Computed values

Crystal & Case & Method & Remark & Thermodynamic threshold energy at 0 K [eV] \\
\hline
gas-phase dissociative electron attachment e⁻ + CpH → C5H5 (SMILES [C]1=CCC=C1) + H⁻ & parent molecule: cyclopentadiene & r²SCAN-D4//ωB97X-D3(BJ) & not checked against measurements & 4.03 \\
gas-phase dissociative ionization e⁻ + IrMe(CO)4 → Ir(CO)4 + CH3⁺ + 2 e⁻ & - & r²SCAN-D4//ωB97X-D3(BJ) & not checked against measurements & 12.23 \\